Simulation summary

When an O atom (bonded to 3 Al at 1.80 to 1.95 Å; 4.8 Å from the defect's centre; 4.0 Å into the amorphous Al2O3 from the interface at the C face (000-1) of 4H-SiC) at an O vacancy (charge -1; spin moment 1 μB; 1.8 Å into the amorphous Al2O3 from the interface at the C face (000-1) of 4H-SiC) in a stack of heterostructure of Al2O3 on 4H-SiC with (0001) substrate orientation is calculated with HSE06 (remark: one small model of the interface), the oxygen partial atomic charge (IAO scheme, ground state) is -0.87 e. We ran HSE06 on an O atom (bonded to 2 Si at 1.59 to 1.61 Å with an angle of 138°; 4.2 Å from the defect's centre; 3.0 Å into the amorphous SiO2 from the interface at the Si face (0001) of 4H-SiC) at interstitial H (charge +1; 1.4 Å into the amorphous SiO2 from the interface at the Si face (0001) of 4H-SiC) in a stack of nitrided SiO2 on the polar faces of 4H-SiC (remark: one small model of the interface) and found that its oxygen partial atomic charge (IAO scheme, ground state) is -0.92 e. We ran HSE06 on an O atom (bonded to 3 Al at 1.76 to 2.04 Å; 1.7 Å from the defect's centre; 3.5 Å into the amorphous Al2O3 from the interface) at an O vacancy (charge +2; 1.9 Å into the amorphous Al2O3 from the interface) in a stack of non-crystalline Al2O3 on the (-201) plane of beta-phase Ga2O3 (remark: one small model of the interface; the glass has partly ordered) and found that its oxygen partial atomic charge (IAO scheme, ground state) is -0.89 e. When an O atom (bonded to 4 Zr at 2.15 to 2.68 Å; 5.1 Å from the defect's centre; 5.1 Å into the amorphous ZrO2 from the other interface) at an O vacancy (charge 0; 5.6 Å into the amorphous ZrO2 from the interface) in a stack of amorphous Al2O3 with an amorphous ZrO2 overlayer is calculated with HSE06 (remark: one small model of the interface), the oxygen partial atomic charge (IAO scheme, ground state) is -0.87 e. When an O atom (bonded to 2 Si at 1.62 to 1.63 Å with an angle of 143°; 4.3 Å from the defect's centre; 0.6 Å into the amorphous SiO2 from the interface) at a Si vacancy with added 2 H (charge 0; 3.4 Å into the Si from the interface) in a stack of SiO2 on Si(001) (model 3) is calculated with HSE06 (remark: one small model of the interface), the oxygen partial atomic charge (IAO scheme, ground state) is -0.90 e. We ran HSE06 on an O atom (bonded to 3 In at 2.02 to 2.05 Å; 3.1 Å from the defect's centre; 3.0 Å into the amorphous In2O3 from the interface) at an In vacancy with added 3 H (charge +2; 3.5 Å into the amorphous In2O3 from the interface) in a stack of amorphous In2O3 with an amorphous HfO2 overlayer (remark: one small model of the interface; includes a wider rearrangement of the stack) and found that its oxygen partial atomic charge (IAO scheme, ground state) is -0.84 e. When an O atom (bonded to 3 Al at 1.76 to 2.04 Å; 2.1 Å from the defect's centre; 3.1 Å into the amorphous Al2O3 from the interface at the Ga face (0001) of Al0.25Ga0.75N) at an O vacancy (charge +2; 3.6 Å into the amorphous Al2O3 from the interface at the Ga face (0001) of Al0.25Ga0.75N) in a stack of Al2O3 on (0001)-oriented Al0.25Ga0.75N is calculated with HSE06 (remark: one small model of the interface; the glass has partly ordered; includes a wider rearrangement of the stack), the oxygen partial atomic charge (IAO scheme, ground state) is -0.89 e. When an O atom (bonded to 1 H at 0.97 Å and 3 Hf at 2.15 to 2.35 Å; bonded to the added H; 4.4 Å into the amorphous Hf0.5Zr0.5O2 from the interface) at interstitial H (charge +1; 4.6 Å into the amorphous Hf0.5Zr0.5O2 from the interface) in a stack of amorphous SiO2 with an amorphous Hf0.5Zr0.5O2 overlayer is calculated with HSE06 (remark: one small model of the interface), the oxygen partial atomic charge (IAO scheme, ground state) is -0.72 e. We ran HSE06 on an O atom (bonded to 3 Ga at 1.87 to 2.00 Å and 1 Zn at 2.29 Å; 2.5 Å from the defect's centre; 4.9 Å into the amorphous In3GaZn2O8 from the interface) at an O vacancy with added F (charge +1; 2.8 Å into the amorphous In3GaZn2O8 from the interface) in a stack of amorphous In3GaZn2O8 with an amorphous HfO2 overlayer (remark: one small model of the interface) and found that its oxygen partial atomic charge (IAO scheme, ground state) is -0.80 e. We ran HSE06 on an O atom (bonded to 1 Al at 1.77 Å and 2 In at 2.07 to 2.15 Å; 2.5 Å from the defect's centre; 2.0 Å into the amorphous In3GaZn2O8 from the interface) at an O vacancy with added S (charge +4; 1.3 Å into the amorphous In3GaZn2O8 from the interface) in a stack of amorphous In3GaZn2O8 with an amorphous Al2O3 overlayer (remark: one small model of the interface; includes a wider rearrangement of the stack; atoms move off their sites; the passivant doesn't stay bonded at the defect) and found that its oxygen partial atomic charge (IAO scheme, ground state) is -0.85 e. When an O atom (bonded to 3 Al at 1.73 to 1.89 Å; 3.0 Å from the defect's centre; 3.8 Å into the amorphous Al2O3 from the interface) at an O vacancy with 2 N in place of 2 O beside it (charge +3; spin moment 1 μB; 0.8 Å into the amorphous Al2O3 from the interface) in a stack of amorphous InGaZn4O7 with an amorphous Al2O3 overlayer is calculated with HSE06 (remark: one small model of the interface; includes a wider rearrangement of the stack; atoms move off their sites), the oxygen partial atomic charge (IAO scheme, ground state) is -0.90 e. When an O atom (bonded to 1 H at 0.97 Å, 1 Zn at 2.01 Å and 1 Sn at 2.02 Å; bonded to the added H and Sn; 1.5 Å into the amorphous InGa3Zn2O8 from the interface) at Sn on Ga's site with added H (charge +2; 0.6 Å into the amorphous InGa3Zn2O8 from the interface) in a stack of amorphous InGa3Zn2O8 with an amorphous Al2O3 overlayer is calculated with HSE06 (remark: one small model of the interface; includes a wider rearrangement of the stack; an unsure alignment), the oxygen partial atomic charge (IAO scheme, ground state) is -0.90 e.